Compound; Symmetry; Functional; Result
YHgNS; R-3m; r2SCAN+D3(BJ); E_form -0.70 eV per atom
Rh4Ga3Ge; P4/mmm; DFT-PBEsol; mean atomic volume 13.6 Å³ per atom
CdZn6Te7; R3m; EV93; computed minimum direct energy gap 1.589 eV
CaPAs; P2_1/m; DFT-r2SCAN; ω_max(Γ) of the simulation cell 401.1 cm-1